* BiOF (bismuthyl fluoride) (space group Imm2, orthorhombic): DFT (PBE) net moment 0.00 μB per atom